Calculated properties

N₅Nb₂Ti₂Zr (space group No. 160), -1.2% uniaxial strain along [0001] / r2SCAN meta-GGA / strain-induced change in total energy: 1.446 meV per atom / applied uniaxial stress (σ > 0 for tension): -3.329 GPa
AuInSn (space group No. 38), +2% uniaxial strain along [001] / PET-OMAD-S (machine-learned potential) / strain-induced change in total energy: 0.951 meV per atom / applied uniaxial stress (σ > 0 for tension): 0.633 GPa
BiSbTe₃ (space group No. 166), -1.5% uniaxial strain along [1-100] / PBE+D3(BJ) / strain-induced change in total energy: 1.153 meV per atom / applied uniaxial stress (σ > 0 for tension): -0.751 GPa
AlInP₂ (space group No. 160), +2.4% uniaxial strain along [11-20] / GFN1-xTB (tight binding) / strain-induced change in total energy: 3.165 meV per atom / applied uniaxial stress (σ > 0 for tension): 1.798 GPa
hafnium dioxide (HfO₂) (space group No. 29), +1.6% uniaxial strain along [010] / PET-MAD-S 1.6+D3(BJ) (machine-learned potential) / strain-induced change in total energy: 3.047 meV per atom / applied uniaxial stress (σ > 0 for tension): 5.591 GPa
GdB12 (space group Fm-3m), +2% uniaxial strain along [110], other dimensions held / MACE-MPA-0 (machine-learned potential) / strain-induced change in total energy: 4.457 meV per atom / applied uniaxial stress (σ > 0 for tension): 8.655 GPa
W4Se7Te (space group Pm), +0.8% biaxial strain in the (001) plane / PBE+D3(BJ) / strain-induced change in total energy: 1.706 meV per atom / average in-plane stress (tensile positive): 1.711 GPa
SnSi7 (space group Amm2), +2% biaxial strain in the (001) plane, other dimensions held / CHGNet 0.3.0 (machine-learned potential) / strain-induced change in total energy: 6.611 meV per atom / average in-plane stress (tensile positive): 2.193 GPa
Cd2Zn2S3Se (space group P3m1), +1% biaxial strain in the (0001) plane / MACE-MPA-0 (machine-learned potential) / strain-induced change in total energy: 1.420 meV per atom / average in-plane stress (tensile positive): 0.934 GPa
alpha-Si3N4 (space group P31c), -0.8% biaxial strain in the (10-10) plane / GFN1-xTB (tight binding) / strain-induced change in total energy: 1.607 meV per atom / average in-plane stress (tensile positive): -2.831 GPa
C₄LuRu₆Y (space group No. 191), +2.25% biaxial strain in the (0001) plane, other dimensions held / SevenNet-l3i5 (machine-learned potential) / strain-induced change in total energy: 22.78 meV per atom / average in-plane stress (tensile positive): 12.26 GPa
W3Ta5 (space group P2/m), +3% shear strain between [001] and [010] / EAM (force field) / strain-induced change in total energy: 4.206 meV per atom / shear stress τ: 2.619 GPa
cadmium(II) chloride (CdCl₂) (space group No. 166), +1.5% shear strain between [0001] and [1-100] / DFT-LDA / strain-induced change in total energy: 0.115 meV per atom / shear stress τ: 0.109 GPa
w-boron nitride (space group No. 186), +2.4% biaxial strain in the (0001) plane, other dimensions held / non-SCC DFTB (tight binding) / strain-induced change in total energy: 15.71 meV per atom / average in-plane stress (tensile positive): 15.38 GPa
δ′-dititanium nitride, -1.5% biaxial strain in the (001) plane / GFN1-xTB (tight binding) / strain-induced change in total energy: 3.841 meV per atom / average in-plane stress (tensile positive): -3.562 GPa
AlBTi₃ (space group No. 221), -1.2% uniaxial strain along [110] / SevenNet-0 (machine-learned potential) / strain-induced change in total energy: 0.643 meV per atom / applied uniaxial stress (σ > 0 for tension): -1.150 GPa